formula & system & theory & remark & result \\
\hline
P42/nmc-phase Hf0.5Zr0.5O2 with 3.12% Ca cation substitution, charge-compensated by vacancies on 1.56% of O sites, plus uncompensated vacancies on another 3.12% of O sites & stress-free, one quasi-random Zr16Hf15CaO61 cell & r2SCAN+rVV10 & not checked against measurements & one third of the trace of the optical dielectric tensor 5.26 \\
O vacancy (V_O) in an unsupported SnO monolayer & - & rev-vdW-DF2 & such values missed their lab check & (-/2-) CTL above the VBM 2.98 eV; (-/2-) CTL below the CBM 0.07 eV; charge-state transition energy E(-1/-2) on the absolute vacuum scale -2.60 eV \\
monoclinic HfO2 & Ti dopant on a Hf site, charge +1, spin 1/2, about C1 symmetry, nucleus: O with 3 Hf at 2.03 to 2.18 Å, 2.76 Å from the atom with the most spin & HSE06 & - & oxygen-17 hyperfine interaction tensor eigenvalue closest to zero -0.11 MHz; ¹⁷O A-tensor eigenvalue of intermediate magnitude -0.52 MHz; largest-magnitude principal value of the ¹⁷O hyperfine tensor -21.1 MHz; core-polarisation term of the isotropic ¹⁷O HFCC 5.76 MHz \\
glassy AlN & reaction Al-N + NH3 → Al-NH2 + H-N of one molecule with one Al-N bond, at one 2.06 Å bond picked for a low transition state, with the attacked Al bonded to 5 N, and the leaving N to 4 Al at angles of 99°, 116° and 137° to the bond, before the molecule comes & r2SCAN+rVV10 & a learned potential made the glass & Bader charge on the attacked Al atom 2.43 e; AIM charge on the departing nitrogen atom -2.38 e \\